Calculated properties

a mean-field microkinetic model on rev-vdW-DF2 (worse than guessing on published processes) predicts that Mo(CO)6 + CH3CH2I + H2 thermal ALD of Mo on an Mo(110) substrate, reactants dosed in the order listed (doses: 10 Pa for 2 s then 100 Pa for 10 s then 100 Pa for 10 s, with 5 s purges) (remark: this model missed its lab check; the model has no sink for the precursor's carbon, so any that stays limits growth; saturation is unsure, as dense layers rebuild the surface; unlimited, CVD-like growth from an endless supply of gas, with solid C favoured) has a net areal density of Mo atoms added per cycle at 200 °C of 18 atoms/nm² and a net areal density of Mo atoms added per cycle at 400 °C of 7900 atoms/nm².
a mean-field microkinetic model on optB88-vdW//rev-vdW-DF2 (worse than guessing on published processes) predicts that thermal ALD of MoSi2 on Si-terminated tetragonal MoSi2(112) from MoF5, then SiH2I2 (doses: 10 Pa for 2 s then 100 Pa for 10 s, with 5 s purges) (remark: this model missed its lab check; growth from the precursor alone may be false; saturation is unsure, as dense layers rebuild the surface; unlimited, CVD-like growth from an endless supply of gas, off the film's composition) has a net areal density of Mo atoms added per cycle at 100 °C of 160 atoms/nm², a net areal density of Si atoms added per cycle at 100 °C of 0.00 atoms/nm², a net areal density of Mo atoms added per cycle at 300 °C of 2.2 atoms/nm², a net areal density of Si atoms added per cycle at 300 °C of 0.00 atoms/nm², a net areal density of Mo atoms added per cycle at 400 °C of 0.48 atoms/nm² and a net areal density of Si atoms added per cycle at 400 °C of 0.024 atoms/nm².
a mean-field microkinetic model on optB88-vdW//rev-vdW-DF2 (worse than guessing on published processes) predicts that thermal ALD of Mo3Si on Si-terminated Mo3Si(110) from Mo((CH3)3CN)2(N(CH3)2)2, then SiHCl3, then H2 (doses: 10 Pa for 2 s then 100 Pa for 10 s then 100 Pa for 10 s, with 5 s purges) (remark: this model missed its lab check; growth from the precursor alone may be false; the model has no sink for the precursor's carbon, so any that stays limits growth; some by-products' volatility is assumed; saturation is unsure, as dense layers rebuild the surface; unlimited, CVD-like growth from an endless supply of gas, off the film's composition, with solid C favoured; the precursor alone deposits more if its residues can form a compound) has a net areal density of Mo atoms added per cycle at 400 °C of 23 atoms/nm² and a net areal density of Si atoms added per cycle at 400 °C of 43 atoms/nm².